Calculated properties

[DFT-PBEsol] ScRh₃B₂ (#191): basal-plane resistivity scaling figure of merit (ρ_0λ) = 25.23 10⁻¹⁶ Ω m², c-axis resistivity scaling figure of merit (ρ_0λ) = 6.063 10⁻¹⁶ Ω m², Poisson's ratio (Voigt–Reuss–Hill average) = 0.295, speed of sound (longitudinal, polycrystalline) = 6.836 km/s, polycrystalline transverse sound velocity = 3.689 km/s, θ_D from elastic constants = 530.0 K
[DFT (LDA)] CuGa₃As₂Te₂ (#115), (110) in-plane biaxial strain of +1%: V/N = 24.3 Å^3/atom